First-principles data

Compound & Symmetry & System & Theory & ∫(ρ↑ − ρ↓) dV over the atom's Voronoi cell [electrons] \\
\hline
monoclinic HfO2 & P21/c & Ca on Hf's site next to Ta on Hf's site, charge -2, spin 1/2, about C1 symmetry, nucleus: Hf with 7 O at 2.04 to 2.24 Å, 3.58 Å from the atom with the most spin & DD-PBE0 on HSE06 geometries & 0.003 \\